Simulation summary

compound & case & functional & result \\
\hline
transition state of the gas-phase ligand exchange Ni(Me-amd)2 + SiH2Cl2 → Ni(Me-amd)Cl + SiH2ClN(C(CH3)(NCH3))(CH3) & triplet path, step 2 of 2; Me-amd: N,N'-dimethylacetamidinate & ωB97X-D3(BJ) & distance between the Ni and N atoms whose bond is broken in the reaction 2.06 Å; Mayer bond index of the Ni-N bond that the reaction cleaves 0.74; distance between the Si and Cl atoms whose bond is broken in the reaction 2.29 Å; Mayer bond index of the Si-Cl bond that the reaction cleaves 0.75; Ni–Cl separation for the bond created by the reaction 2.38 Å; Mayer bond order for the nickel–chlorine bond established in the course of the reaction 0.45 \\
the gas-phase silylation Ni(Me-amd)2 + Si2H6 → Ni(Me-amd)(SiH3) + SiH3N(C(CH3)(NCH3))(CH3) & Me-amd: N,N'-dimethylacetamidinate & ωB97X-D3(BJ) & reacting Ni-N bond length in reactant 1 1.92 Å; first-reactant Mayer bond order for the Ni–N bond that undergoes reaction 1.21; Hirshfeld atomic charge on nickel in reactant 1 0.18 e; d(Si–Si) of the reacting bond in the second reactant 2.33 Å; Mayer bond order of the reactive silicon–silicon bond in reactant 2 0.95; Hirshfeld partial charge on Si at the reaction site of the second reactant 0.2 e \\